| Crystal | Symmetry | Case | Method | Result |
|---|---|---|---|---|
| (001) KMgAs surface | P4/nmm | - | r2SCAN+rVV10 | surface energy 0.25 J/m2 |
| Sr5Cd3 | I4/mcm | (102) surface, slab: large | RPBE | adsorption energy of H by RPBE -0.61 eV |